Crystal & Symmetry & Case & Functional & Remark & Result \\
\hline
B₂H₆ on GaN(0001), top Ga atoms three-quarters OH-terminated and one-quarter H₂O-terminated & - & coverage 0.95 per nm², reacted: split into B2OH6 (with OH from the surface, unbound) and H (on Ga), 1 B-H bond opened & r²SCAN+rVV10 & not checked against measurements; the slab has an unscreened polarization field; the surface is metastable, as it has a lower form; other products may be lower & energy of reactive adsorption from the gas phase, negative for exothermic adsorption -0.83 eV \\
CuAu-ordered Ga₀.₅Al₀.₅As & P-4m2, tetragonal & Sr on the Ga site (Sr(Ga)), ordered phase of the alloy & DD-RSH-CAM & may be too deep; a lower state may be missing; a less sure level; this method missed its lab check & (+/0) CTL above the VBM 0.18 eV; (+/0) CTL below the CBM 1.84 eV; (0/-) CTL above the VBM 0.60 eV; (0/-) CTL below the CBM 1.41 eV \\
OH/H-terminated Ge(100)-(2×1) (one of each per dimer, all OH on the same side of the dimer row) & - & Al atom (in AlCl2; bonded to 2 Cl, and to 2 O of the surface) of the adsorbed product of the step O-H* + AlCl3 → O-AlCl2* + HCl, 0.78 nm⁻² coverage & r²SCAN+rVV10 & the product may have lower forms & minimum Al–Cl bond length 2.11 Å; longest Al–Cl bond 2.13 Å; min. Al-O bond length (to surface) 1.72 Å; d_max(Al–O_surf) 1.87 Å; height h above the top non-H atom of the adsorbate-free slab 0.8 Å \\
MeOH adsorbed on fluorinated hexagonal La2O3(0001), with 15.0 F per nm² & - & non-dissociative adsorption, θ = 0.83 nm⁻² & rev-vdW-DF2//r²SCAN+rVV10 & not checked against measurements; one of several forms of this termination; the surface is metastable, as it has a lower form; a bond of the surface opens & adsorption energy (negative if bound) -0.77 eV \\
bare monoclinic-phase HfO₂ (-111) substrate & - & Cl atom (in C2H6ClSi; bonded to Si, and to Hf of the surface) of reacted SiMe2Cl2 (split into C2H6ClSi (on Hf and O) and Cl (on Hf)), 0.76 nm⁻² coverage & PBEsol ΔSCF on r²SCAN+rVV10 geometries & not checked against measurements; other products may be lower & core-level Cl 2p3/2 binding-energy shift (relative to Cl bonded to Si in gaseous SiMe2Cl2) -0.59 eV \\
aqueous species Zr(C₄H₄O₅)(H₂O)₅²⁺ & - & capped trigonal prismatic, singlet, ligand bound by 1 alcohol O and 1 carboxyl O, protonated at carboxyl O; ligand, in any protonation state: L-malate & B3LYP-D4/C-PCM with 12 explicit outer waters & - & mean d(Zr–O_alcohol) 2.045 Å; dav(Zr–O_carboxyl) 2.154 Å; mean Zr–O(water) bond distance 2.210 Å; number of H-bonds donated to outer-shell waters 10; number of hydrogen bonds accepted from outer-sphere water molecules 3 \\
amorphous oxide of In and Zn in the atomic ratio 1:3 & - & Zn atom (neighbours O at 1.92, 1.97 and 2.27 Å; H at 1.59 Å; nearest metal Zn at 2.56 Å; 1.59 Å from the defect) at interstitial H (charge -1; as H on metal; nearest metals Zn at 1.6 Å, Zn at 1.7 Å, In at 3.0 Å, Zn at 3.0 Å and In at 3.1 Å) & HSE06 on r²SCAN geometries & such values missed their lab check; a learned potential made the glass; the structure isn't a minimum in HSE06; usually not the lowest form at this charge & ⁶⁷Zn quadrupolar coupling constant C_Q 45.3 MHz; η (EFG) 0.75 \\
bare Ru(0001) & - & surface Ru atom (bonded to 9 Ru, and to 2 C of the adsorbate; 0.1 Å above the adsorbate-free surface's top heavy atom; one of 2 alike) beside intact adsorbed RuCp2, coverage 0.99 per nm² & r²SCAN on r²SCAN+rVV10 geometries & partly dissociated, with a bond stretched by over 18% & ground-state partial charge on Ru from Bader analysis 0.07 e; Bader charge on core-ionised Ru, counting the hole's positive charge -0.22 e \\
a-SiO₂ (4.1 OH/nm²) & - & band of the antisymmetric C-H stretch of CH2 bonded to C and Si (mixed with the C-H stretch of CH2 bonded to two C; one mode per cell) at the reacting site before the step O-H* + O-Si(nPr)Cl2* → (O)2Si(nPr)Cl* + HCl (earlier: Si(nPr)Cl3 binds at O-H and loses Cl as HCl), slab model with a cell area of 1.5 nm² & PBEsol & not checked against measurements; one small patch, and a learned potential made the glass; rough, from few k-points & IR intensity per cell summed over both in-plane directions 2.8 km/mol \\
bare α-Al2O3(0001) & - & surface Al atom (bonded to 3 O, and to I of the adsorbate; 0.4 Å above the adsorbate-free surface's top heavy atom; one of 3 alike) beside intact adsorbed TiI4, coverage 0.73 per nm² & PBEsol ΔSCF on r²SCAN+rVV10 geometries & its lab check passed, but had no case like this; partly dissociated, with a bond stretched by over 18%; at best metastable, as a reacted form is lower & ΔBE(Al 2p3/2) vs. the substrate peak 0.12 eV \\
a Si dangling bond (backed by three C) with Al in place of the Si near the interface of SiO2 on the polar faces of 4H-SiC & - & 0.8 Å into the 4H-SiC from interface 1, the Si face, (0001), of 4H-SiC against SiO2 & HSE06 & one site in one model; this method missed its lab check & isotropic part of the 27Al hyperfine tensor at the atom with the largest spin, charge state -1 692.7 MHz \\
Ba,Mo co-doped antipolar orthorhombic Pbca ZrO₂ with 3.12% Ba and 3.12% Mo on the cation sites & - & σ = 0, single SQS configuration, Zr₃₀BaMoO₆₄ & r²SCAN+rVV10 & - & cell volume divided by the number of cation sites 34.00 Å³ \\